Calculated properties

At the RPBE//r2SCAN+rVV10 level, the etch step (*Si)3SiCl + HCl(g) → (*Si)2SiCl2 + *SiH (HCl breaking the Si-Si back bond) on Si(111):H with one H per top Si (A = 1.15 nm² per surface cell) (remark: not checked against measurements) shows an adsorption energy before reaction (negative if bound) of 0.01 eV.
According to RPBE//r2SCAN+rVV10, the etch step (*O)3Si(OH) + HF(g) → (*O)2SiF(OH) + *OH (HF breaking the Si-O back bond, with a neighbouring group of the surface as the proton's relay) on amorphous SiO2 with 1.4 free OH per nm² (at the Si that starts bonded to O at 1.62, O at 1.63, O at 1.65 and O at 1.66 Å, whose 1.63 Å bond breaks, 1.45 nm² cell) (remark: not checked against measurements; one patch of a glass that a learned potential made; one site of one small amorphous model; the surface is metastable, as it has a lower form) has an adsorption energy before reaction (negative if bound) of -0.06 eV.